According to EAM (force field), a (100)-oriented Co2 Ni1 Pt3 surface (C2/m) (19.6 Å thin film) has an E_surf of 2.32 J m⁻². At the PET-OMAD-S (machine-learned potential) level, a (001)-oriented fcc Cu surface (10.7 Å thin film) shows an E_surf of 1.88 J m⁻². In the lab, Cu (Fm-3m) shows a mean surface energy of 1.67 J/m² (solid-vapour, used for boundary data at 1065 C). According to DFT (r2SCAN), the (11-20) surface of HgMgTe2 (R3m) (4.6 Å film) has an E_surf of 0.23 J m⁻². At the SevenNet-l3i5 (machine-learned potential) level, a (110)-oriented B1 AlN surface (10.0 Å thin film) shows an E_surf of 3.06 J m⁻². According to PET-OMat-S (machine-learned potential), a (101)-oriented Pb2 Rh1 surface (I4/mcm) (6.6 Å thin film) has an E_surf of 0.55 J m⁻². At the vdW-DF-C09 level, the (010) surface of Zr2NiZnAl2 (C2/m) (5.7 Å film) (remark: doubtful: it includes the strain energy of another functional's geometry) shows an E_surf of 2.19 J m⁻². According to DFT (PBE), a (11-20)-oriented Pb1 S1 Sn1 Te1 surface (R3m) (4.4 Å thin film) has an E_surf of 0.13 J m⁻². According to MACE-MPA-0 (machine-learned potential), a (11-20)-oriented O3 Sc1 Y1 surface (P3m1) (5.3 Å thin film) has an E_surf of 1.32 J m⁻². At the DFT (PBEsol) level, the (010) surface of SnGeTe2 (Cm) (8.6 Å film) shows an E_surf of 0.32 J m⁻². According to PET-OMat-S (machine-learned potential), a (100)-oriented C1 Si1 surface (C2/m) (19.9 Å thin film) has an E_surf of 1.41 J m⁻². Experiment gives C1 Si1 (phase not stated) a mean surface energy of 2.8 J/m² (ceramic). At the DFT (r2SCAN) level, a (110)-oriented zinc blende TaC surface (10.2 Å thin film) (remark: doubtful: it includes the strain energy of another functional's geometry) shows an E_surf of 2.43 J m⁻². Experiment gives TaC (phase not stated) a mean surface energy of 1.29 J/m² (1373 K). At the PBEsol+D3(BJ) level, the (111) surface of LaIn3 (Pm-3m) (8.2 Å film) (remark: doubtful: it includes the strain energy of another functional's geometry) shows an E_surf of 1.26 J m⁻². At the DFT (r2SCAN) level, a (001)-oriented Ge2 Ir1 Ni1 Pd2 surface (P-4m2) (6.4 Å thin film) (remark: doubtful: it includes the strain energy of another functional's geometry) shows an E_surf of 1.36 J m⁻². At the SevenNet-l3i5 (machine-learned potential) level, the (110) surface of TaNb (Pm-3m) (9.3 Å film) shows an E_surf of 1.85 J m⁻². At the DFT (r2SCAN) level, a (10-10)-oriented Ag1 F2 H1 surface (R-3m) (6.7 Å thin film) shows an E_surf of 0.31 J m⁻². At the DFT (LDA) level, a (100)-oriented La1 Si2 Ti1 surface (Pmn21) (9.3 Å thin film) (remark: doubtful: it includes the strain energy of another functional's geometry) shows an E_surf of 1.35 J m⁻².